DFT results

We ran DFT (r2SCAN) on interstitial H next to interstitial H in HfO2 [Pca21] (in its lowest form at each charge) (remark: the pair may not be bound; not checked against measurements) and found that its P_min (q = +2, EF at VBM), lowest principal value of the elastic dipole tensor Pij (P > 0 for expansion) is -1.2 eV, its intermediate principal double-force moment of the defect (elastic dipole, positive = expansive), charge +2, Fermi level at the top of the valence band is 5.4 eV and its highest elastic dipole principal value for the defect with charge +2, Fermi level at the top of the valence band (expansion positive) is 11.0 eV.
When the reaction GeH4(g) → GeH3* + H* (dissociative adsorption; GeH3 goes to the Ge atom and H to the Sn atom) at the two atoms of one dimer (bare Ge and bare Sn) on 2×1-reconstructed Ge(001), otherwise H-terminated (2.56 nm² cell) is calculated with HSE06-D3(BJ)//r2SCAN+rVV10 with a ωB97M-V cluster correction (remark: r2SCAN+rVV10 missed its lab check on barriers; other bonds change too; the product isn't quite the equation's), the reverse barrier is 1.03 eV.